Simulation summary

Crystal & Case & Functional & Remark & Result \\
\hline
adlayer of chd on Al/Ru-terminated RuAl(110) & 1.77 nm² cell, chd: 1,3-cyclohexadiene & r2SCAN+rVV10//rev-vdW-DF2 & not checked against measurements; lies above a mixture of thinner and denser layers in rev-vdW-DF2; the slab's lower magnetic state isn't used & mean energy of adsorption per adsorbed species at 2.8 nm⁻² (more negative = stronger binding, zero = unbound) -1.95 eV \\
CO* on Al/Cu-terminated θ-CuAl2(101) & 1.41 nm² cell & optB88-vdW//rev-vdW-DF2 & not checked against measurements & mean energy of adsorption per adsorbed species at 0.7 nm⁻² (more negative = stronger binding, zero = unbound) -0.67 eV; mean energy of adsorption per adsorbed species at 4.3 nm⁻² (more negative = stronger binding, zero = unbound) -0.88 eV \\
adlayer of iPr-dad on Al-terminated NiAl(100) & 1.49 nm² cell, iPr-dad: 1,4-diisopropyl-1,4-diazabutadiene & optB88-vdW//rev-vdW-DF2 & not checked against measurements; a forced packing, past saturation & mean energy of adsorption per adsorbed species at 2.7 nm⁻² (more negative = stronger binding, zero = unbound) -2.72 eV \\
CH3* on Ir(100) & 1.19 nm² cell & RPBE//rev-vdW-DF2 & at best metastable in rev-vdW-DF2; a forced packing, past saturation & mean energy of adsorption per adsorbed species at 13.4 nm⁻² (more negative = stronger binding, zero = unbound) -0.46 eV \\